Computed values

Compound, System, Functional, Filled surface-state level above Ev [eV], Mean in-plane tensile surface stress [N/m]
tetragonal YPO₄, "(101) face, Y termination above 2 O", r²SCAN, 0.38, 1.0